DFT-PBEsol run on tetragonal Ba2 N4 Sn1 Zr1 (I-4) finished: K0 = 82 GPa
DFT-PBEsol run on tetragonal ordered Sr0.8Ca0.2Te (I4/mmm) finished: static εr = 12.1
rSCAN run on monoclinic As4 Pd3 Pt1 Sr4 (C2) (remark: doubtful: it includes the strain energy of another functional's geometry) finished: formation energy referenced to the I41md phases of SrPtAs and SrPdAs = -1.666 meV/atom
DFT-HSE06 run on orthorhombic Al5 Nb1 Pt1 Ti1 (Pmm2) finished: DOS near EF (about ±0.2 eV) = 0.357 states/eV per atom
DFT-PBEsol run on rhombohedral B6 Mo2 W1 (R-3m) (remark: without LO-TO splitting) finished: highest phonon wavenumber at q = 0 (without LO–TO splitting) = 899 cm⁻¹
DFT-r2SCAN run on ZnAl2SnN4 (Pm) (remark: without LO-TO splitting) finished: highest phonon wavenumber at q = 0 (without LO–TO splitting) = 746 cm⁻¹
PET-OMat-S (machine-learned potential) run on hexagonal In1 Sc1 Se2 (P6_3/mmc), +2% equibiaxial strain in (0001) finished: lowest ω_opt(Γ) (< 0 if imaginary) = 35.14 cm⁻¹
DFT-PBEsol run on tetragonal Mn3 Nb2 Ti1 (P4/mmm), +0.5% uniaxial strain parallel to [100] finished: DOS near EF (about ±0.2 eV) = 0.722 states/eV per atom, near-EF spin polarization = -11.99 %, maximum local spin moment = 0.154 μ_B, strain energy per atom = 0.368 meV/atom, σ (uniaxial, tension positive) = 1.766 GPa
MS0 run on tetragonal Ga1 Na1 O4 Pb1 (I-4) finished: orientationally averaged effective hole mass (harmonic average) = 1.220 m₀
DFT-PBEsol run on Ni4CdSb (C2/m) finished: ΔEf = 0.01 eV/atom
r2SCAN+D3(BJ)-ATM run on tetragonal Ag1 F4 Sc1 (P4/mmm) finished: ΔEf = -3.17 eV/atom
SevenNet-0 (machine-learned potential) run on CdHgIn2F10 (P-1) finished: ΔEf = -2.13 eV/atom
DFT-r2SCAN run on orthorhombic Al1 Ta1 (Cmcm) finished: lowest ω_opt(Γ) (< 0 if imaginary) = 61.45 cm⁻¹
GFN1-xTB (tight binding) run on rhombohedral Pb4 Se2 Te3 Zn1 (R3m) finished: cell volume per atom = 27.6 A^3/atom
SG4 run on monoclinic Hg1 Na2 Te2 (P2_1/m) finished: cell volume per atom = 27.4 A^3/atom
LDA (VWN) run on rhombohedral Cu3 Rh2 (R-3m) finished: DOS near EF (about ±0.2 eV) = 1.461 states/eV per atom, near-EF spin polarization = -19.04 %, maximum local spin moment = 0.438 μ_B